First-principles data

[r2SCAN] Ta4Ni3 [P6/mmm, No. 191]: √⟨v_F²⟩ = 3.53 10⁵ m/s, plasma frequency ωp along a = 3.65 eV, plasma frequency for light polarized along b = 3.65 eV, intraband plasma frequency for c-axis polarisation = 5.78 eV
[r2SCAN+rVV10] beta-gallium oxide hydroxide: net spin moment = 0.00 μB per atom
[r2SCAN+U] CuTi2O5 [C2/c, No. 15]: net spin moment = 0.00 μB per atom
[r2SCAN+D4] Cd(NH2)I [Pmma, No. 51]: net spin moment = 0.00 μB per atom